Within HISS, Ag2Zn3Al2 (space group C2/m, No. 12) is found to have a DOS within ~0.4 eV of E_F of 0.253 states/eV per atom. Within r²SCAN+SOC, MgZr3Pt2PdAl2 (space group Amm2, No. 38) is found to have a V/N of 18.1 Å3/atom. Within HSE06, neutral Li in an interstitial position (Li_i) in ilmenite-type CoMnO3 (40-atom supercell) is found to have a calculated largest E_g near the Fermi energy of 1.699 eV, a calculated highest occupied to lowest unoccupied eigenvalue gap of 0.257 eV, a total magnetic moment per cell of 1 μB and a maximum spin magnetic moment on a single atom of 2.870 μB. A Cr-for-Mg substitution (Cr_Mg) in bridgmanite (MgSiO3) (1 out of 8) was studied in r2SCAN, where its total magnetic moment per cell equals 4 μB and its maximum spin magnetic moment on a single atom equals 3.493 μB.